Computed values

Formula  Symmetry  Case  Theory  Remark  Result  experimental value
Zr2CN  R-3m, No. 166  boron replacing carbon, 25% B  optB88-vdW  -  electronic density of states near the Fermi level (within about 0.4 eV) 0.256 states/eV per atom  -
LaTi3Si4  Pm, No. 6  neutral silicon monovacancy (site 2 of 4), 32-atom cell  LDA  -  electronic density of states near the Fermi level (within about 0.4 eV) 0.672 states/eV per atom  -
TiNb2MoN4  P-3m1, No. 164  carbon replacing nitrogen (next to 3 Mo and 3 Nb), 25% C  r2SCAN  -  electronic density of states near the Fermi level (within about 0.4 eV) 0.432 states/eV per atom  -
CaScPt4  F-43m  neutral Pt-on-Sc antisite, 24-atom cell  WC  -  electronic density of states near the Fermi level (within about 0.4 eV) 0.661 states/eV per atom  -
Hf5ZrN6  P-6m2, No. 187  -  LDA  -  electronic density of states near the Fermi level (within about 0.4 eV) 0.241 states/eV per atom  -
NbMoC2  Pmm2, No. 25  neutral carbon monovacancy (next to 4 Mo and 2 Nb), 32-atom cell  PBEsol  -  electronic density of states near the Fermi level (within about 0.4 eV) 0.533 states/eV per atom  -
manganese diselenide  Pa-3, No. 205  -  r2SCAN  not the ground state  electronic density of states near the Fermi level (within about 0.4 eV) 0.536 states/eV per atom; spin polarisation in the vicinity of the Fermi level -7.72 %; max. atomic spin moment ms 3.146 μB  MnSe2 (cubic, Pa-3): ordered moment 5 μB (for Mn, 4.2 K)
Sc2ZrAs2S2  Pmmm, No. 47  -  PBEsol  -  electronic density of states near the Fermi level (within about 0.4 eV) 0.356 states/eV per atom  -